Calculated properties

With PET-OMat-S (machine-learned potential), we obtain for a ruthenium-for-copper substitution in chalcostibite CuS$_2$Sb (Pnma, no. 62) (1/8 substitution) a substitutional energy of 1.71 eV.